DFT results

Within r2SCAN+rVV10, orthorhombic gallium sesquiselenide (remark: without LO-TO splitting) is found to have a highest optical phonon frequency at Γ of 283 1/cm.

In₃AsTe₃ (Cm, monoclinic) was studied in r2SCAN+rVV10, where its vibrational Helmholtz energy A_vib at 50 K equals 20 meV per atom, its vibrational Helmholtz energy A_vib at 100 K equals 12 meV per atom, its vibrational Helmholtz energy A_vib at 200 K equals -18 meV per atom, its vibrational Helmholtz energy A_vib at 298 K equals -59 meV per atom, its vibrational Helmholtz energy A_vib at 600 K equals -229 meV per atom and its vibrational Helmholtz energy A_vib at 1000 K equals -515 meV per atom.

Within r2SCAN+U and HSE06, BiFe₂ScO₆ (bismuth iron scandium oxide) (R3, rhombohedral) (remark: signs depend on the cell's orientation) is found to have an e11 component of the piezoelectric stress tensor of 0.08 C/m², an e14 component of the piezoelectric stress tensor of 0.02 C/m², an e15 component of the piezoelectric stress tensor of 0.68 C/m², an e22 component of the piezoelectric stress tensor of 0.26 C/m², an e31 component of the piezoelectric stress tensor of 1.39 C/m² and an e33 component of the piezoelectric stress tensor of 1.92 C/m².

Within r2SCAN+U and HSE06, TaV2O6 (P1) is found to have a frequency of the strongest IR mode of 586 1/cm, an intensity of the strongest infrared line of 2234 km/mol, a total intensity of the IR-active modes of 12454 km/mol and a largest ωLO among the polar modes of 918 1/cm.

Within DFT (r2SCAN), Ag₃Mn₃TiS₈ (silver manganese titanium sulfide) (R3̄m, rhombohedral) is found to have a mean force-constant self-term for Ag of 36 N/m, a mean force-constant self-term for Mn of 113 N/m, a mean force-constant self-term for Ti of 78 N/m and a mean force-constant self-term for S of 89 N/m.

Within DFT (r2SCAN), Ba₂LaAg₅S₆ (barium lanthanum silver sulfide) (C2/m, monoclinic) (300 K) is found to have a lattice contribution to the thermal conductivity parallel to a of 0.56 W m-1 K-1, a LTC along the b-axis of 0.76 W m-1 K-1 and a κ_lat (c axis) of 0.57 W m-1 K-1.

Within r2SCAN+SOC, electron transport in CdBeS₂ (cadmium beryllium sulfide) (I4̄2d, tetragonal) is found to have a peak relaxation-time-normalized power factor at 900 K with S at least 100 μV K⁻¹ in absolute value of 11 ×10¹⁰ W/(m K² s).

Within hybrid DFT (HSE06), electron transport in NaCl-type erbium monophosphide is found to have a thermopower at 600 K for a doping level of 1e+18 cm⁻³ of -11 μV/K, a thermopower at 600 K for a doping level of 1e+19 cm⁻³ of -11 μV/K, a thermopower at 600 K for a doping level of 1e+20 cm⁻³ of -14 μV/K and a thermopower at 600 K for a doping level of 1e+21 cm⁻³ of -30 μV/K.